r²SCAN run on α-quartz silica, S-F pair (S_O–F_i), net charge +1 e (remark: such values missed their lab check) finished: oxygen 1s initial-state core-level shift (CLS) in binding energy with respect to the pristine crystal, for the one atom with the lower value among 2 inequivalent types 3.3 Å from the center of the defect = 0.75 eV, initial-state ΔEB(O 1s) w.r.t. perfect crystal (one atom at r = 3.3 Å from defect center, higher-valued of 2 site types at this r) = 1.26 eV, oxygen 1s initial-state core-level shift (CLS) in binding energy with respect to the pristine crystal, for the one atom with the lower value among 2 inequivalent types 3.4 Å from the center of the defect = 0.72 eV, initial-state ΔEB(O 1s) w.r.t. perfect crystal (avg. of 2 atoms at r = 3.4 Å from defect center, higher-valued of 2 site types at this r) = 1.39 eV
harmonic transition-state theory on rev-vdW-DF2 run on *CH3OH → *CH3O + *H over Mo(111) (remark: this method missed its lab check on barriers) finished: 200 °C forward rate constant, log10(k/s⁻¹) = 10.4, 300 °C forward rate constant, log10(k/s⁻¹) = 10.8, 400 °C forward rate constant, log10(k/s⁻¹) = 11.2, log10 of the reverse rate constant in s⁻¹ at 300 °C, per site at unit coverages = 0.3, log10 γ at 300 °C, γ = reaction probability per gas-surface collision = 0.0
RPBE on r2SCAN geometries run on molybdenum disilicide (MoSi2) (space group I4/mmm, no. 139), Cr_Mo at the (110) stacking fault, displacement vector 1/4[1-11] (remark: not checked against measurements) finished: E_seg at the site nearest the fault plane, negative for binding = -0.124 eV
scalar-relativistic r2SCAN run on neutral Ga atom interacting with a neutral Nb atom in vacuum, lowest state found, positive when the dipole vector (− to +) points toward Nb finished: dipole moment at a separation of 2.2 Å = 1.26 D, dipole moment at a separation of 2.4 Å = 1.31 D
PBE0-D3(BJ)/SMD//B3LYP-D4 with no outer waters and a literature proton hydration energy run on formation of [SbOF(OH)4]²⁻(aq) and H⁺(aq) from [SbF(OH)5]⁻(aq) (remark: the same calculation in ωB97M-V/SMD missed its lab check; the method's mean absolute error on like measurements is 4.1 log units) finished: −log₁₀ Ka (T = 25 °C) = 22.6
r2SCAN+rVV10 run on clean (2×2) adatom-reconstructed Si(111) surface, with rest atoms, after uptake of 5.2 H atoms/nm², removal of one surface atom as SiH4(g), simulation cell with a 1.53 nm² cross-section parallel to the surface (remark: not checked against measurements; a rebuilt layer, which a real surface needn't reach; an upper bound) finished: energy required for removal at the least strongly held site found, any ligands being taken from the surface = 5.21 eV
optB88-vdW//r2SCAN+rVV10 run on amorphous Si3N4 with 4.3 NH2 and 4.3 NH per nm², tricarbonyl(trimethylenemethane)ruthenium adsorbed on a full inhibitor layer of 1,2,4-triazole (bound by triazole + NH2* → C2H2N3* + NH3; 3.4 per nm²), less one molecule per cell,, 1.16 nm² cell (remark: not checked against measurements; one patch of a glass that a learned potential made; the slab has a lower form) finished: molecular E_ads, negative for exothermic adsorption = -0.96 eV
rev-vdW-DF2//r2SCAN+rVV10 run on bare Co(0001), reaction [C2H5O]* + MoO2Cl2 → Cl* + [C2H5O]MoO2Cl at a full inhibitor layer of ethanol (bound by EtOH → C2H5O* + ½ H2; 5.4 per nm²), 1.47 nm² cell (remark: not checked against measurements) finished: reaction energy from the separated reactants to the adsorbed products = -1.44 eV
rev-vdW-DF2//r2SCAN+rVV10 run on a-HfO2 with an OH site density of 6.7 sites/nm², reaction O-H* + Hf(MeCp)2Me2 → O-Hf(MeCp)Me2* + MeCpH (Hf(MeCp)2Me2 = dimethylbis(methylcyclopentadienyl)hafnium) at a full inhibitor layer of bis(dimethylamino)dimethylsilane (bound by SiMe2(NMe2)2 + H* → SiC4H12N* + C2H7N; 1.7 per nm²), cell footprint 1.19 nm² (remark: not checked against measurements; a higher saddle may lie on the way; a surface atom is drawn up, over an unknown barrier; an unconfirmed saddle; crowded by its periodic images; one patch of a glass that a learned potential made) finished: activation barrier from the adsorbed state = 3.24 eV
r2SCAN on HSE06 geometries run on alpha-alumina (space group R-3c, no. 167), C dopant on an O site (C_O), charge -1, spin 1/2, about C2 symmetry, nucleus: Al with 1 C at 1.88 Å and 5 O at 1.88 to 2.06 Å, 1.88 Å from the atom with the most spin, mean of 2 alike finished: quadrupole coupling constant CQ(²⁷Al) = -15.5 MHz, atomic spin population (Voronoi partitioning) = 0.015 electrons
r²SCAN run on one F atom replacing one O atom in amorphous In-Ga-Zn oxide (In:Ga:Zn atomic ratio 3:2:1), O site, original bond lengths Ga–O 1.89 Å, Zn–O 1.94 Å, In–O 2.18 and 2.49 Å, EF at the CBM, referenced to ½F2 and ½O2 (remark: a learned potential made the glass; not checked against measurements; one site in one model) finished: defect formation energy E^f[X^q] for q = +1 = -0.96 eV
rev-vdW-DF2 run on *Ru(CH3) → *Ru(CH2) + *H over Ru(0001) (remark: this method missed its lab check) finished: reaction barrier measured from the adsorbed reactant = 0.52 eV
binary-encounter-Bethe (BEB) theory on Hartree-Fock orbitals with an ωB97M-V threshold run on gaseous Zr(NEtMe)3, name: tris(ethylmethylamido)zirconium (remark: not checked against measurements; Hartree-Fock's electronic state may differ from DFT's) finished: total EI cross section (50 eV) = 34.0 Å², total EI cross section (70 eV) = 36.0 Å², total EI cross section (100 eV) = 35.1 Å², total EI cross section (200 eV) = 27.8 Å², total EI cross section (500 eV) = 16.3 Å², total EI cross section (1000 eV) = 9.88 Å²
LDA run on Al–Ga co-doped polar o-phase ZrO2 (Pca2_1) with Al on 6.25% and Ga on 6.25% of cation sites, compensated by vacancies on 3.12% of O sites, σ = 0, Zr28Al2Ga2O62 SQS (one configuration), monodomain, direction 1 = longest axis, direction 3 = +P defined from the fluorite structure (remark: not checked against measurements; the polar phase is strongly distorted) finished: piezoelectric constant e33 = -1.62 C/m2, piezoelectric constant e31 = 0.95 C/m2, piezoelectric constant e32 = -1.23 C/m2, piezoelectric constant e15 = 0.01 C/m2, piezoelectric constant e24 = 1.06 C/m2
PBEsol + non-self-consistent spin-orbit coupling on rescaled r2SCAN geometries run on IrAl (space group Pm-3m), free-standing 4.02 nm thick (110) film, 19 atomic layers, 300 K, current along [1-10] (remark: not checked against measurements) finished: ballistic conductance per unit width for a Fermi level shift of -0.2 eV = 12.9 G₀/nm, ballistic conductance per unit width for a Fermi level shift of -0.1 eV = 12.7 G₀/nm, ballistic conductance per unit width for a Fermi level shift of +0.1 eV = 13.8 G₀/nm, ballistic conductance per unit width for a Fermi level shift of +0.2 eV = 16.0 G₀/nm
HISS run on O vacancy decorated with 2 H atoms near the amorphous HfO2/amorphous InGaZnO4 interface, 2.4 Å from interface 1 on the amorphous InGaZnO4 side (remark: one site in one model; one charge is only metastable; the glass itself may hold the carrier; includes a wider rearrangement of the stack; the same calculation in HSE06 missed its lab check) finished: Fermi level above the amorphous InGaZnO4 VBM at which charge states +2 and +1 have equal formation energy = 3.87 eV, Fermi level above the amorphous InGaZnO4 VBM at which charge states +2 and 0 have equal formation energy = 3.83 eV, Fermi level above the amorphous InGaZnO4 VBM at which charge states +1 and 0 have equal formation energy = 3.78 eV
r²SCAN run on Ta substituting for Al at the Σ5 (310)[001] symmetric tilt grain boundary in CsCl-type NiAl, 1.29 solute atoms per nm² (remark: not checked against measurements) finished: most-stable-site segregation energy, bulk NiAl same-site reference, negative when bound = -0.52 eV
ωB97M-V without VV10//ωB97X-D3(BJ) run on gaseous TeF, name: tellurium monofluoride (remark: not checked against measurements) finished: mean static electronic polarisability = 5.74 Å3
B3LYP-D4/C-PCM run on intermediate in the aqueous cleavage of the B-O bond of B(OH)2-OSi(OH)3 (a cluster model of borosilicate glass) by water (helped by HF), 3 further explicit waters, etchant at 1 mol/L, associative path; at this point: adduct finished: B-O bond distance (bond to the leaving group) = 1.442 Å
optB88-vdW//rev-vdW-DF2 run on reaction CH3CH2CH* → CH3CH2C* + H* on Si-terminated ZrSi2(021) (axes c < a < b) (remark: not checked against measurements) finished: reaction energy for separately adsorbed reactants and products = -0.25 eV
rev-vdW-DF2 run on single Sn_Al defect 4.0 Å beneath the Al-terminated Al3Ta(110) surface (remark: this method missed its lab check on pure metals) finished: ΔE_sub for host + α-Sn(s) → Sn-substituted host + Al(s) = 1.34 eV
scalar-relativistic LDA run on neutral O atom interacting with a neutral La atom in vacuum, lowest state found, referenced to the free atoms (remark: not checked against measurements) finished: interaction energy ΔE_int at 1.2 Å = 10.89 eV, interaction energy ΔE_int at 1.3 Å = 1.406 eV, interaction energy ΔE_int at 1.4 Å = -4.108 eV, interaction energy ΔE_int at 1.5 Å = -7.277 eV
PBEsol (partly with r2SCAN force constants) + T-matrix and Boltzmann transport run on zinc-blende InAs (space group F-43m), Sc on In's site, neutral, 1e20 defects/cm³ (remark: the same calculation in r2SCAN missed its lab check; the host's gap nearly or wholly closes in this functional) finished: average phonon-defect scattering rate at 0.5 THz = 0.29 ns⁻¹, average phonon-defect scattering rate at 1 THz = 12 ns⁻¹, average phonon-defect scattering rate at 1.5 THz = 47 ns⁻¹, average phonon-defect scattering rate at 2 THz = 44 ns⁻¹
r2SCAN ΔSCF on r2SCAN+rVV10 geometries run on pristine surface of amorphous InGaZnO4, O atom (in C6H15O3Si; bonded to C and Si; one of 2 alike) of reacted Si(OEt)4 (split into C6H15O3Si (on O and Zn) and C2H5O (on Zn)), at a coverage of 0.86/nm² (remark: not checked against measurements; one small patch, and a learned potential made the glass; other products may be lower) finished: O 1s binding energy shift vs. O bound to C and Si in gaseous Si(OEt)4 = 0.77 eV, initial-state part of the O 1s shift (relative to O bonded to C and Si in gaseous Si(OEt)4) = 1.72 eV, final-state (screening) part of the O 1s shift (relative to O bonded to C and Si in gaseous Si(OEt)4) = -0.95 eV
PBEsol run on 4H-silicon carbide, Au hopping between interstitial positions, path: the lowest for long-range travel within one plane, charge -1 (remark: not checked against measurements) finished: activation barrier for hopping = 1.53 eV
r2SCAN on r2SCAN+rVV10 geometries run on bare CoSi2(111), ending in a Si-Co-Si trilayer, surface Si atom (bonded to 3 Co and 3 Si, and to Cl of the adsorbate; level with the adsorbate-free surface's top heavy atom; one of 2 alike) beside intact adsorbed AlCl3, coverage 0.91 per nm² finished: Bader charge on Si in the ground state = 0.77 e, q_Bader(Si) with the core hole (hole charge included) = -0.16 e
B2GP-PLYP-D3(BJ)//ωB97X-D3(BJ) run on gaseous SiH2(nBu), name: butyldihydridosilicon finished: EA (adiabatic) = 1.13 eV
r²SCAN run on Ca,W-codoped polar orthorhombic Hf0.5Zr0.5O2 (Pca2₁) with 6.25% Ca and 6.25% W on the cation sites, σ = 0, Hf14Zr14Ca2W2O64 SQS (one configuration), monodomain, direction 1 = longest axis, direction 3 = +P defined from the fluorite structure (remark: not checked against measurements) finished: piezoelectric constant e33 = -1.54 C/m2, piezoelectric constant e31 = -2.43 C/m2, piezoelectric constant e32 = -1.77 C/m2, piezoelectric constant e15 = -0.36 C/m2, piezoelectric constant e24 = 0.67 C/m2
ωB97M-V//PBE0-D3(BJ) run on gas-phase reaction cyclo[C(CH3)CH2CH2CH2CH] → cyclo[C(CH3)CHCH2CHCH] + H2 (remark: this method missed its lab check on main-group barriers) finished: single-step activation enthalpy at 298 K = 248.5 kJ/mol
ωB97M-V/SMD//B3LYP-D4 with no outer waters run on aqueous species Y(OH)4(H2O)2⁻, singlet with a distorted octahedral ligand arrangement finished: HOMO energy level (E_HOMO) = -9.940 eV, lowest unoccupied MO energy (orbital may be spatially diffuse) = 0.630 eV, ΔG_solv (implicit solvent) = -344.5 kJ/mol, dipole moment relative to the centre of mass = 11.36 D
rev-vdW-DF2 run on clean TiO2 anatase (101), ordered monolayer of the carboxylic acid C13H10O2 (R-COOH → RCOO* + H*, R = biphenyl-4-yl, H* on a surface anion) (remark: not checked against measurements; a small difference, which magnifies errors; at one density or more, protons moved, so the layer isn't quite the equation's product) finished: reaction energy per additional molecule as coverage goes from 2.58 to 3.45 nm⁻² (negative if favourable) = -2.1 eV, reaction energy per additional molecule as coverage goes from 3.45 to 5.17 nm⁻² (negative if favourable) = -0.6 eV
r²SCAN run on amorphous ternary oxide containing indium and gallium in a mole ratio of 2 to 1, O atom (neighbours Ga at 1.91 Å (which has 4 O), In at 2.11 Å (5 O), In at 2.17 Å (6 O), Ga at 2.19 Å (5 O)), quenched sample no. 1, free of defects (remark: not checked against measurements; a learned potential made the glass) finished: O 1s BE shift (initial state only) vs. mean O BE of the defect-free film = 0.21 eV